Q: What does HSE06 give for ditin trisulfide (100) (P21/m) (top layer S, then Sn (out of SnS) and SnS, from the bulk band edges)?
A: The electron affinity is 4.52 eV.
When Sn2S3 (Pnma) is measured, the electron affinity is 3.56 eV (single crystal, 300 K, XPS and IPES).

Q: What does HSE06 give for ditantalum pentoxide (010) (Pmmn) (top layer O, then TaO, from the bulk band edges)?
A: The electron affinity is 4.09 eV.
When Ta2O5 (phase not stated) is measured, the electron affinity is 3.3 eV.

Q: What does HSE06 give for the (0001) surface of hexagonal ZnIn2S4 (P-3m1) (ending in S over In, from the bulk band edges)?
A: The electron affinity is 4.22 eV.

Q: What does HSE06 give for vacancy-ordered layered perovskite caesium bismuth bromide (10-10) (top layer CsBr, then 2 Br, from the bulk band edges)?
A: The electron affinity is 3.11 eV.

Task: estimate the HSE06 result for the (010) surface of Ru2Ge3 (Pbcn) (ending in 2 Ge over 2 Ru, from the bulk band edges).
Answer: electron affinity 3.21 eV

Task: estimate the HSE06 result for the (100) surface of scottyite (BaCu2Si2O7) (top layer O, then a half-occupied layer of Ba2Si4, 2 O and 2 O, from the bulk band edges).
Answer: electron affinity 2.64 eV

Task: estimate the HSE06 result for ZnAlPSe (11-20) (R3m) (top layer ZnAlPSe, then ZnAlPSe, from the bulk band edges).
Answer: electron affinity 3.34 eV

Q: What does r2SCAN give for Ba2Y3Si2O8F5 (100) (Pba2) (top layer F, then O, from the bulk band edges)?
A: The electron affinity is 1.12 eV.

Task: estimate the r2SCAN result for La3BeAlS7 (10-10) (P63) (top layer a half-occupied layer of Al, then S, from the bulk band edges).
Answer: electron affinity 2.90 eV

Task: estimate the r2SCAN result for calcium dicarbide (310) (I4/mmm) (top layer a half-occupied layer of CaC2, then CaC2, from the bulk band edges).
Answer: electron affinity 3.70 eV

Task: estimate the HSE06 result for Ba8Bi4OF2 (101) (I4/mmm) (top layer a half-occupied layer of BaO, then Ba, from the bulk band edges).
Answer: electron affinity 1.53 eV

Q: What does r2SCAN give for Cs2SrV4O12 (100) (P4/mmm) (top layer a half-occupied layer of CsSr, then 4 O, from the bulk band edges)?
A: The electron affinity is 1.77 eV.

Q: What does HSE06 give for Nd3Si2S8Br (001) (C2/c) (top layer Si, then S, from the bulk band edges) (remark: 4f levels left out)?
A: The electron affinity is 3.11 eV.

Q: What does HSE06 give for SmBS3 (100) (Pna21) (top layer a half-occupied layer of S, then Sm, B, S, S, S, S, B, Sm and 2 S, from the bulk band edges) (remark: 4f levels left out)?
A: The electron affinity is 3.28 eV.

Q: What does r²SCAN+rVV10 give for Ga4SnSb2Se (001) (I-42m) (top layer a half-occupied layer of Ga, then 2 Sb, from the bulk band edges)?
A: The electron affinity is 4.16 eV.

Task: estimate the HSE06 result for Sr3MoO6 (10-1) (P21/c) (top layer O, then O, O and Sr, from the bulk band edges).
Answer: electron affinity 2.92 eV

Task: estimate the r²SCAN+rVV10 result for ordered AgIn0.5Al0.5Se2 (101) (I-4) (top layer Ag, then Se and Ag, from the bulk band edges).
Answer: electron affinity 4.70 eV

Q: What does HSE06 give for tellurium (10-11) (R-3) (top layer Te, then Te, Te, Te and Te, from the bulk band edges)?
A: The electron affinity is 4.15 eV.
Experiment gives Te (P3121) an electron affinity of 4.6 eV.

Q: What does HSE06 give for Cu3Sn(PO4)4 (101) (Pm) (top layer 2 O, then O, from the bulk band edges)?
A: The electron affinity is 7.01 eV.

Task: estimate the r2SCAN result for half-Heusler TiRhSb (100) (top layer TiSb, then Rh, from the bulk band edges).
Answer: electron affinity 3.37 eV

Q: What does r²SCAN+rVV10 give for CuMg2InSe4 (001) (Cm) (top layer Mg, then Se, from the bulk band edges)?
A: The electron affinity is 4.10 eV.

Q: What does r2SCAN give for AlVMoO7 (100) (Pnma) (top layer O, then MoO2, from the bulk band edges)?
A: The electron affinity is 6.38 eV.

Q: What does HSE06 give for tetraindium triselenide (100) (Pnnm) (top layer In, then In and InSe, from the bulk band edges)?
A: The electron affinity is 3.76 eV.

Task: estimate the HSE06 result for Ba3Nb6Si4O26 (0001) (P-62m) (top layer Ba3O3, then 6 O, from the bulk band edges).
Answer: electron affinity 0.46 eV

Task: estimate the HSE06 result for magnesium tetraphosphide (001) (P21/c) (top layer a half-occupied layer of Mg, then P, from the bulk band edges).
Answer: electron affinity 3.75 eV

Q: What does r²SCAN+rVV10 give for the (10-14) surface of TlGdTe2 (R-3m) (ending in Te over TlGd, from the bulk band edges)?
A: The electron affinity is 3.23 eV.

Task: estimate the r²SCAN+rVV10 result for the (0001) surface of KSmS2 (R-3m) (ending in half a plane of K over S, from the bulk band edges) (remark: 4f levels left out).
Answer: electron affinity -0.21 eV

Q: What does HSE06 give for the (010) surface of SrAlO(BO3) (Pccn) (top layer O, then Sr, O and B, from the bulk band edges)?
A: The electron affinity is 0.87 eV.

Q: What does HSE06 give for CuInSnSe4 (001) (I-4) (top layer a half-occupied layer of Sn, then 2 Se, from the bulk band edges)?
A: The electron affinity is 4.21 eV.

Q: What does r²SCAN+rVV10 give for Sm(NH2SO3)3·2H2O (01-1) (P-1) (top layer O (out of HO), then H, H (out of HO) and O, from the bulk band edges) (remark: 4f levels left out)?
A: The electron affinity is 1.86 eV.

Q: What does r²SCAN+rVV10 give for Pb3SI3Br (100) (P21/m) (top layer I, then I and Pb, from the bulk band edges)?
A: The electron affinity is 4.12 eV.

Task: estimate the HSE06 result for the (10-1) surface of ScV3O9 (C2/c) (ending in half a plane of O over VO, O and O, from the bulk band edges).
Answer: electron affinity 6.13 eV